{"compound": "monoclinic HfO2", "space_group": "P21/c", "system": "Si on Hf's site next to Sn on Hf's site, charge 0", "method": "DFT (r2SCAN)", "remark": "such values missed their lab check", "initial-state ΔBE(O 1s) vs. defect-free crystal (single atom at r = 1.0 Å from defect center) [eV]": 0.85, "initial-state ΔBE(O 1s) vs. defect-free crystal (single atom at r = 1.7 Å from defect center) [eV]": -0.01, "initial-state ΔBE(O 1s) vs. defect-free crystal (single atom at r = 2.4 Å from defect center) [eV]": 0.40, "initial-state ΔBE(O 1s) vs. defect-free crystal (single atom at r = 2.5 Å from defect center) [eV]": 0.55, "initial-state ΔBE(O 1s) vs. defect-free crystal (single atom at r = 2.7 Å from defect center) [eV]": 0.26, "initial-state ΔBE(O 1s) vs. defect-free crystal (single atom at r = 2.8 Å from defect center) [eV]": 0.19}
{"compound": "pristine rhodium (111) substrate", "system": "Cl atom (bonded to Al) of intact adsorbed AlCl3, areal coverage of 1.01 per square nanometer", "method": "PBEsol ΔSCF on r²SCAN+rVV10 geometries", "remark": "its lab check passed, but had no case like this; at best metastable, as a reacted form is lower", "chlorine 2p3/2 electron binding energy below the Fermi level after calibration against a single experimental peak [eV]": 198.09}
{"compound": "amorphous TiO₂ with 4.1 OH/nm²", "system": "reaction C2H3O2* + H2 → AcOH + H* at a full inhibitor layer of acetic acid (bound by AcOH + OH* → C2H3O2* + H2O; 4.1 per nm²), lateral cell area 1.46 nm², under 10 Pa of gas", "method": "transition-state theory on HSE06-D3(BJ)//r²SCAN+rVV10", "remark": "r2SCAN+rVV10 missed its lab check on layers' densities and losses; a higher saddle may lie on the way; one patch of a glass that a learned potential made; the loss may only thin the layer", "base-10 logarithm of the per-site net rate in s⁻¹ at 150 °C, assuming no competing reactions": -17.7, "base-10 logarithm of the per-site net rate in s⁻¹ at 250 °C, assuming no competing reactions": -12.8, "base-10 logarithm of the per-site net rate in s⁻¹ at 350 °C, assuming no competing reactions": -9.7, "base-10 logarithm of the per-site net rate in s⁻¹ at 450 °C, assuming no competing reactions": -7.6}
{"compound": "one added water molecule (whole or as two hydroxyls) in amorphous Ga-Zn oxide (Ga:Zn = 1:5)", "system": "at a site beside a void where it rests at charge 0 as two hydroxyls, with O bonded to Ga at 1.89 Å, Zn at 1.98 Å, and O bonded to Zn at 1.95 Å, Zn at 2.02 Å, Zn at 2.11 Å, Fermi level at the conduction band minimum, against water vapour", "method": "HSE06 (relaxed in HSE06)", "remark": "a learned potential made the glass; not checked against measurements, and a related check on crystals missed; without dispersion; one site in one model", "ΔEf (charge 0) [eV]": -1.73}
{"compound": "gaseous Mo(O)MeCl⁻", "system": "doublet, anion of: chloro(methyl)oxomolybdenum", "method": "PBE0-D3(BJ)//ωB97X-D3(BJ)", "electronic energy of the quartet relative to the doublet [eV]": 0.09}
{"compound": "zinc-blende Ge₀.₅Si₀.₅", "system": "Hf-on-Si substitution", "method": "hybrid DFT (HSE06)", "Hf–Ge nearest-neighbour bond length for charge +2 [Å]": 2.59, "off-centre displacement of the Hf atom at charge +2 [Å]": 1.88, "Hf–Ge nearest-neighbour bond length for charge +1 [Å]": 2.61, "off-centre displacement of the Hf atom at charge +1 [Å]": 2.00, "Hf–Ge nearest-neighbour bond length for charge 0 [Å]": 2.54, "off-centre displacement of the Hf atom at charge 0 [Å]": 0.92}
{"compound": "Si(100)-(2×1):H,OH with one of each on every dimer and all OH along the same edge of the row", "system": "surface O atom (bonded to H and Si, and to Hf of the adsorbate; level with the adsorbate-free surface's top heavy atom; one of 2 alike) beside intact adsorbed HfCl4, areal coverage of 0.85 per square nanometer", "method": "PBEsol ΔSCF on r²SCAN+rVV10 geometries", "remark": "its lab check passed, but had no case like this", "O 1s BE (vs. E_vac of the adsorbate-free surface, one-point calibration to experiment) [eV]": 537.13}
{"compound": "ordered Hf₀.₅Zr₀.₅O₂", "space_group": "Pc", "system": "Al-on-Zr substitution, polar orthorhombic phase, Hf and Zr in alternate (001) planes, charge 0, spin 1/2, about C1 symmetry, nucleus: Zr with 7 O at 2.04 to 2.29 Å, 3.68 Å from the atom with the most spin", "method": "hybrid DFT (HSE06)", "remark": "a lower, rearranged state exists", "e²qQ/h (⁹¹Zr) [MHz]": -19.9, "asymmetry parameter η": 0.87, "atomic spin population (Voronoi partitioning) [electrons]": -0.001, "Nd↑ − Nd↓ in the atom's PAW sphere [electrons]": -0.001}
{"compound": "amorphous multicomponent oxide with In, Ga and Zn cations in a mole ratio of 10:1:1", "system": "In atom (bonded to 5 O at 2.00 to 2.27 Å), melt-quench model no. 2, without defects", "method": "LAK on r²SCAN geometries", "remark": "such values missed their lab check, which had only other elements; a learned potential made the glass; the sign means little, as η is near 1", "¹¹⁵In quadrupolar coupling constant C_Q [MHz]": -159}
{"compound": "the gas-phase dissociation GeF4⁻ → GeF3 + F⁻", "method": "ωB97M-V//ωB97X-D3(BJ)", "remark": "not checked against measurements", "energy of dissociation at 0 K [eV]": 3.36}
{"compound": "dipolar dissociation (DD) channel e⁻ + CF₃OH → [OH]⁻ + [CF₃]⁺ + e⁻ (gas phase)", "system": "parent molecule: trifluoromethanol", "method": "PBE0-D3(BJ)//ωB97X-D3(BJ)", "remark": "not checked against measurements", "0 K thermochemical limit for the reaction [eV]": 12.22}
{"compound": "reaction Ru(chd)(CO)3* → Ru(CO)3* + chd* on Ru(0001) precovered with 10.1 H per nm²", "system": "1.59 nm² cell, chd: 1,3-cyclohexadiene", "method": "RPBE//rev-vdW-DF2", "remark": "the barrier may be too high, as the path starts above the reactants' lowest state; the search may have missed a lower arrangement of the layer; only an estimate, as no saddle converged; the clean surface's value is doubtful", "difference in gas-referenced transition-state energy between the covered and clean surfaces (covered − clean) [eV]": 0.55}
{"compound": "methylated amorphous SiO2 (a model of SiOCH), with 2.8 Si-CH3 and 1.4 OH per nm²", "system": "reaction Ru(dmbd)(CO)3 → Ru(dmbd)(CO)2* + CO (Ru(dmbd)(CO)3 = tricarbonyl(2,3-dimethylbutadiene)ruthenium), 1.45 nm² cell, gas at 10 Pa", "method": "transition-state theory on r²SCAN+rVV10", "remark": "not checked against measurements; one patch of a glass that a learned potential made; the slab may have a lower form", "−kB d ln k_des/d(1/T) of the gaseous product at 250 °C [eV]": 0.30, "log10 A (s⁻¹) for desorption of the gaseous product at 250 °C": 15.4, "log10 of the rate coefficient for desorption of the gaseous product in s⁻¹ at 250 °C": 12.5}
{"compound": "single K atom on freestanding pristine monolayer 1T-PtSe₂", "method": "r²SCAN+rVV10", "remark": "this method missed its lab check", "E_ads at the most favorable site, referenced to the isolated atom, positive for binding [eV]": 2.03, "energy at the most stable site relative to bulk K [eV]": -1.11}
{"compound": "polar orthorhombic (Pca21) HfO2 with Sc on 3.12% of the cation sites and Ta on 3.12% of the cation sites", "system": "stress-free, one quasi-random Hf30ScTaO64 cell, single domain, axis 1 the long one and 3 along the polarization as counted from fluorite", "method": "hybrid DFT (HSE06)", "remark": "not checked against measurements", "second-order elastic constant C11 [GPa]": 374, "second-order elastic constant C22 [GPa]": 421, "second-order elastic constant C33 [GPa]": 413, "second-order elastic constant C23 [GPa]": 132, "second-order elastic constant C13 [GPa]": 104, "second-order elastic constant C12 [GPa]": 142}
{"compound": "the gas-phase reaction PMe2Br → PMe2 + Br", "method": "a collision-limit estimate on r²SCAN-D4//PBE0-D3(BJ)", "remark": "not checked against measurements", "log10 of the upper limit to the high-pressure-limit rate constant (s⁻¹) at 200 °C": -15.0, "log10 of the upper limit to the high-pressure-limit rate constant (s⁻¹) at 300 °C": -9.5, "log10 of the upper limit to the high-pressure-limit rate constant (s⁻¹) at 400 °C": -5.7}
{"compound": "InGaZnO4", "space_group": "P2/m", "system": "Li on Zn's site next to N on O's site, Ga and Zn ordered in rows, charge +3, spin 1/2, on the O site with 2 Ga and 2 Zn at a mean 1.99 Å, about C1 symmetry, nucleus: Ga with 5 O at 1.86 to 2.12 Å, 3.25 Å from the atom with the most spin", "method": "hybrid DFT (HSE06)", "⁶⁹Ga nuclear quadrupole coupling eQV_zz/h [MHz]": 41.8, "asymmetry parameter η": 0.40, "atomic spin population (Voronoi partitioning) [electrons]": 0.006, "integrated s spin density inside the atomic PAW sphere [electrons]": 0.002, "p contribution to the site's PAW-sphere spin magnetisation [electrons]": 0.003, "Nd↑ − Nd↓ in the atom's PAW sphere [electrons]": 0.001}
{"compound": "lanthanum-doped Hf₀.₅Zr₀.₅O₂ in the polar Pca2_1 phase, La on 12.5% of cation sites with compensating V_O on 3.12% of O sites", "system": "zero stress, one Hf₁₄Zr₁₄La₄O₆₂ special quasirandom structure (SQS)", "method": "DFT (LDA)", "remark": "not checked against measurements", "direction-averaged optical permittivity": 5.23}
{"compound": "isolated system of one neutral boron atom and one neutral calcium atom", "system": "state: lowest found, energy reference: free atoms", "method": "scalar-relativistic PBE0", "remark": "not checked against measurements", "pair interaction energy at an interatomic distance of 0.35 Å [eV]": 703.5, "pair interaction energy at an interatomic distance of 0.4 Å [eV]": 506.0, "pair interaction energy at an interatomic distance of 0.45 Å [eV]": 377.3, "pair interaction energy at an interatomic distance of 0.5 Å [eV]": 290.3, "pair interaction energy at an interatomic distance of 0.6 Å [eV]": 181.1, "pair interaction energy at an interatomic distance of 0.7 Å [eV]": 112.4}
{"compound": "amorphous MoO₃ surface bearing 4.1 OH groups per square nanometer, a model of the native oxide on Mo metal", "system": "HfCl4 adsorbed on a full inhibitor layer of aniline (bound by aniline + OH* → C6H6N* + H2O; 2.7 per nm²), less one molecule per cell,, 1.46 nm² supercell", "method": "transition-state theory on rev-vdW-DF2//r²SCAN+rVV10", "remark": "not checked against measurements; one patch of a glass that a learned potential made; with estimated vibrations", "Arrhenius activation energy of molecular desorption at 250 °C [eV]": 1.14, "log10 k_des (k_des in s⁻¹) for desorption of the intact molecule at 150 °C": 4.2, "log10 k_des (k_des in s⁻¹) for desorption of the intact molecule at 250 °C": 6.9, "log10 k_des (k_des in s⁻¹) for desorption of the intact molecule at 350 °C": 8.6}
{"compound": "pristine NiAl(110)", "system": "reaction HfCl4 → HfCl3* + Cl* at a full inhibitor layer of aniline (bound by aniline → C6H6N* + ½ H2; 4.3 per nm²), 0.92 nm² supercell", "method": "r²SCAN+rVV10", "remark": "not checked against measurements; the inhibitors move aside, over an unknown barrier; the top may be a constrained point on the way into the layer", "transition-state energy referenced to the reactants at infinite separation [eV]": 0.78, "ETS − EIS, with the adsorbed state as initial state (IS) [eV]": 1.21, "inhibitor-induced shift in transition-state energy (inhibited minus uninhibited surface, each at its best site) [eV]": 1.95}
{"compound": "reaction of Al(CH₃)₂Cl with SiH₂Cl₂ to form Al(SiHCl₂)(CH₃)Cl and CH₄ in the gas phase", "method": "transition-state theory with Eckart tunneling on ωB97M-V//ωB97X-D3(BJ)", "remark": "not checked against measurements", "log10 of the per-collision reaction probability at 100 °C in the high-pressure limit": -25.6, "log10 of the per-collision reaction probability at 200 °C in the high-pressure limit": -21.4, "log10 of the per-collision reaction probability at 300 °C in the high-pressure limit": -18.6, "log10 of the per-collision reaction probability at 400 °C in the high-pressure limit": -16.6}
{"compound": "cubic Y2O3", "space_group": "Ia-3", "system": "interstitial Ag", "method": "hybrid DFT (HSE06)", "remark": "the guest may have taken a host atom's site; this charge state isn't settled", "Ag–O nearest-neighbour bond length for charge -2 [Å]": 2.28}
{"compound": "gas-phase dissociation Ir(PMe3) → Ir + PMe3", "method": "ωB97M-V//ωB97X-D3(BJ)", "remark": "not checked against measurements; includes a large, rough spin-orbit shift", "0 K bond dissociation energy [eV]": 2.54}
{"compound": "the reaction ScBr2* → ScBr* + Br* on Al/Sc-terminated Al3Sc(111)", "method": "RPBE//rev-vdW-DF2", "forward activation barrier from the adsorbed reactant [eV]": 0.94}
{"compound": "borosilicate glass Si-O scission by OH⁻ (aqueous, cluster model Si(OH)₃-OB(OH)₂)", "system": "3 added explicit waters, c(etchant) = 1 mol/L, along the associative path", "method": "LC-ωPBE-D3(BJ)/SMD//B3LYP-D4", "remark": "this method missed its lab check; the change with temperature is unreliable", "log₁₀(k_TST/s⁻¹) per bond (80 °C, [etchant] = 1 M)": 4.4}
{"compound": "gaseous cyclo[C(CH2CH3)(SiH3)CHCHCHCH]", "system": "10 Pa in 100 Pa of N2", "method": "unimolecular rate theory on CCSD(T)//PBE0-D3(BJ)", "remark": "the same calculation in ωB97M-V missed its lab check on main-group rates; faster routes may be missing", "log10 of an upper bound on the summed rates of all one-step unimolecular decomposition channels in s⁻¹ at 100 °C": -20.1, "log10 of an upper bound on the summed rates of all one-step unimolecular decomposition channels in s⁻¹ at 200 °C": -11.6, "log10 of an upper bound on the summed rates of all one-step unimolecular decomposition channels in s⁻¹ at 300 °C": -6.0, "log10 of an upper bound on the summed rates of all one-step unimolecular decomposition channels in s⁻¹ at 400 °C": -2.0, "minimum possible temperature for the overall single-step unimolecular decomposition rate to reach 0.01 s⁻¹ [°C]": 400}
{"compound": "gallium(III) arsenide", "space_group": "F-43m", "system": "1/6[11-2](111) slip, glide set, 2% biaxial tensile strain in the slip plane", "method": "HSE06 on r²SCAN geometries", "remark": "not checked against measurements", "γus (normal relaxation only) [mJ/m²]": 1237, "generalised stacking fault energy at complete slip, with relaxation restricted to the normal direction [mJ/m²]": 51.5}
{"compound": "gas-phase dissociative ionization e⁻ + SeMe(iPr) → Se(iPr)⁺ + CH3 + 2 e⁻", "method": "CCSD(T)//ωB97X-D3(BJ)", "remark": "not checked against measurements", "0 K thermochemical limit for the reaction [eV]": 11.20}
{"compound": "periclase (magnesia)", "system": "Na-on-Mg substitution neighboring a Mg vacancy, minimum-energy configuration at every charge state", "method": "DD-r²SCAN", "remark": "not checked against measurements", "relaxation volume for q = +1, EF at the VBM [Å3]": 8.8, "relaxation volume ΔV_rel of the +1 charge state, Fermi energy at the conduction band edge [Å3]": 19.2}
{"compound": "gas-phase dissociation GeCl3(OiPr)⁻ → GeCl2(OiPr) + Cl⁻", "method": "ωB97M-V//ωB97X-D3(BJ)", "remark": "not checked against measurements", "energy of dissociation at 0 K [eV]": 1.93}
{"compound": "gaseous Te(NH2)(NEtMe)⁺", "system": "doublet, cation of: amido(ethylmethylamido)tellurium", "method": "ωB97X-D3(BJ)", "remark": "the ion is at best metastable", "min. Te-N distance (centre to ligand) [Å]": 1.950, "max. central atom-ligand distance d(Te-N) [Å]": 1.977, "angle between two Te–N bonds [deg]": 96}